DFT results

Within detailed balance with unit sticking on rev-vdW-DF2, CH3CH2CH3 adsorbed on Al-terminated Al3Ta(110) (remark: this method missed its lab check on binding energies) is found to have a log10(k_des/s⁻¹) at 200 °C of 12.3, a log10(k_des/s⁻¹) at 300 °C of 12.6 and a log10(k_des/s⁻¹) at 400 °C of 12.8.
Within detailed balance with unit sticking on RPBE//rev-vdW-DF2, the MoO2F/Mo(111) adsorption system (remark: the same calculation in rev-vdW-DF2 missed its lab check on binding energies) is found to have a log10(k_des/s⁻¹) at 200 °C of -34.8, a log10(k_des/s⁻¹) at 300 °C of -25.4 and a log10(k_des/s⁻¹) at 400 °C of -18.8.
Within detailed balance with unit sticking on RPBE//rev-vdW-DF2, CO adsorbate on Al3Ti(110), Al-terminated (remark: the same calculation in rev-vdW-DF2 missed its lab check on binding energies) is found to have a log10(k_des/s⁻¹) at 200 °C of 7.8, a log10(k_des/s⁻¹) at 300 °C of 9.1 and a log10(k_des/s⁻¹) at 400 °C of 10.0.
Within detailed balance with unit sticking on RPBE//rev-vdW-DF2, MoOBr4/MoSi2(10-11) (hexagonal phase, Si termination) (remark: the same calculation in rev-vdW-DF2 missed its lab check on binding energies; the surface itself rearranges) is found to have a log10(k_des/s⁻¹) at 200 °C of 3.2, a log10(k_des/s⁻¹) at 300 °C of 5.8 and a log10(k_des/s⁻¹) at 400 °C of 7.6.
RuF5 adsorbate on RuAl(100), Al-terminated was studied in detailed balance with unit sticking on rev-vdW-DF2 (remark: this method missed its lab check on binding energies), where its log10(k_des/s⁻¹) at 200 °C equals -75.6, its log10(k_des/s⁻¹) at 300 °C equals -59.2 and its log10(k_des/s⁻¹) at 400 °C equals -47.7.
SiHF3 adsorbate on Mo5Si3(110), Si-terminated was studied in detailed balance with unit sticking on optB88-vdW//rev-vdW-DF2 (remark: the same calculation in rev-vdW-DF2 missed its lab check on binding energies; some starts fell apart, so it may be short-lived), where its log10(k_des/s⁻¹) at 200 °C equals 12.4, its log10(k_des/s⁻¹) at 300 °C equals 12.7 and its log10(k_des/s⁻¹) at 400 °C equals 12.9.
SiCl2/C49-TiSi2(021) (Si-terminated, a < c < b) was studied in detailed balance with unit sticking on r2SCAN+rVV10//rev-vdW-DF2 (remark: the same calculation in rev-vdW-DF2 missed its lab check on binding energies), where its log10(k_des/s⁻¹) at 200 °C equals -9.1, its log10(k_des/s⁻¹) at 300 °C equals -4.6 and its log10(k_des/s⁻¹) at 400 °C equals -1.5.
CO adsorbed on Rh(211) was studied in detailed balance with unit sticking on optB88-vdW//rev-vdW-DF2 (remark: the same calculation in rev-vdW-DF2 missed its lab check on binding energies), where its log10(k_des/s⁻¹) at 200 °C equals -6.1, its log10(k_des/s⁻¹) at 300 °C equals -2.3 and its log10(k_des/s⁻¹) at 400 °C equals 0.3.
SiFI3* on the Si-terminated RhSi(011) surface (MnP structure type, axes b < a < c) was studied in detailed balance with unit sticking on rev-vdW-DF2 (remark: this method missed its lab check on binding energies; some starts fell apart, so it may be short-lived), where its log10(k_des/s⁻¹) at 200 °C equals 8.4, its log10(k_des/s⁻¹) at 300 °C equals 9.9 and its log10(k_des/s⁻¹) at 400 °C equals 10.8.
Within detailed balance with unit sticking on r2SCAN+rVV10//rev-vdW-DF2, N2H4 adsorbed on Pt(111) (remark: the same calculation in rev-vdW-DF2 missed its lab check on binding energies) is found to have a log10(k_des/s⁻¹) at 200 °C of -1.3, a log10(k_des/s⁻¹) at 300 °C of 1.7 and a log10(k_des/s⁻¹) at 400 °C of 3.8.
the C6H6/TiSi(210) adsorption system (Si-terminated surface, crystal axes chosen so that b < c < a) was studied in detailed balance with unit sticking on r2SCAN+rVV10//rev-vdW-DF2 (remark: the same calculation in rev-vdW-DF2 missed its lab check on binding energies), where its log10(k_des/s⁻¹) at 200 °C equals 8.6, its log10(k_des/s⁻¹) at 300 °C equals 9.7 and its log10(k_des/s⁻¹) at 400 °C equals 10.4.
Within detailed balance with unit sticking on optB88-vdW//rev-vdW-DF2, cyclo[CH(SiH3)CHCHCHCH] on Ru/Si-terminated CsCl-type RuSi(110) (remark: the same calculation in rev-vdW-DF2 missed its lab check on binding energies) is found to have a log10(k_des/s⁻¹) at 200 °C of -3.1, a log10(k_des/s⁻¹) at 300 °C of 0.8 and a log10(k_des/s⁻¹) at 400 °C of 3.6.